DFT results

gas-phase reaction SnCl3I → SnCl3 + I by a collision-limit estimate on PBE0-D3(BJ) (remark: not checked against measurements) => log10 of an upper bound on the high-pressure rate constant in s⁻¹ (200 °C) -8.8, log10 of an upper bound on the high-pressure rate constant in s⁻¹ (300 °C) -4.3, log10 of an upper bound on the high-pressure rate constant in s⁻¹ (400 °C) -1.2
a-InGaZnO4 at a low density of 4.75 g/cm³, O atom (neighbours Zn at 2.05 Å (which has 4 O), Zn at 2.05 Å (4 O), In at 2.10 Å (5 O), In at 2.21 Å (5 O)), melt-quench model no. 4, without defects, 1 eV smearing, energy calibration from the experimental ZnO peak position by r2SCAN with a full core hole (remark: such values missed their lab check; a learned potential made the glass) => onset of the O K-edge absorption (where the cross-section reaches 0.25 Mb) 531.70 eV, centroid of the O K-edge absorption (over 528 to 548 eV) 538.42 eV, peak energy of the O K-edge absorption (1st of 4 peaks) 534.2 eV, peak energy of the O K-edge absorption (2nd of 4 peaks) 536.2 eV, peak energy of the O K-edge absorption (3rd of 4 peaks) 538.4 eV, peak energy of the O K-edge absorption (4th of 4 peaks) 545.8 eV